Compound; System; Method; Remark; Shift in bulk-based ionization potential from the bare-slab value (averaged over both surfaces) [eV]
a free-standing (001) film of 6 cation layers cut from tetragonal (P42/nmc) Hf0.5Zr0.5O2; indexed on a 3.6 × 3.6 × 5.2 Å cell, Hf and Zr in alternate planes, with 1 × (O replaced by NH) on each face per 26 Å² cell; HSE06 on r²SCAN+rVV10 geometries; "not checked against measurements; the bare film is only metastable; it may have no barrier to the lower form; sensitive to the arrangement of H; only metastable"; -1.00